{"compound": "Al3V", "space_group": "I4/mmm, #139", "system": "N_i defect, D0_22 structure", "method": "r²SCAN", "point-defect relaxation volume from a 256-site supercell calculation [Å^3]": 5.8, "separation between the defect atom and its nearest Al neighbour [Å]": 1.95}
{"compound": "wurtzite AlN", "system": "V_Al–Hf_Al, minimum-energy configuration at every charge state", "method": "DD-r²SCAN", "remark": "not checked against measurements", "relaxation volume of the defect with charge 0 [Å^3]": 9.7, "slope of the defect formation energy versus biaxial strain in the (001) plane (tensile positive) for charge state 0 [meV/%]": -368, "rate of change of the formation energy with uniaxial-stress tensile strain along [100], q = 0, lowest value over orientations [meV/%]": -136, "dE_f/dε for uniaxial stress ∥ [100] (ε > 0 in tension, q = 0, max. over orientations) [meV/%]": -129}
{"compound": "β-Ga2O3", "space_group": "C2/m, #12", "system": "H_i–Mg_Ga, minimum-energy configuration at every charge state", "method": "HSE06", "remark": "not checked against measurements", "relaxation volume for q = +1, E_F at the VBM [Å^3]": 5.7, "ΔV_rel (q = +1, E_F = E_C) [Å^3]": 13.1}
{"compound": "rock-salt MgO", "system": "Sn_Mg defect, minimum-energy configuration at every charge state", "method": "DD-r²SCAN", "remark": "not checked against measurements", "relaxation volume of the defect with charge 0 [Å^3]": 17.2, "slope of the defect formation energy versus biaxial strain in the (001) plane (tensile positive) for charge state 0 [meV/%]": -272, "strain derivative of the defect formation energy under uniaxial tension along [110], charge state 0 [meV/%]": -127}